Simulation summary

Q: What does optB88-vdW//rev-vdW-DF2 give for CH₂N* → CH₂* + N* on Al/Ir-terminated IrAl(110) (remark: the same calculation in rev-vdW-DF2 missed its lab check)?
A: The activation barrier relative to the adsorbed reactant is 2.00 eV.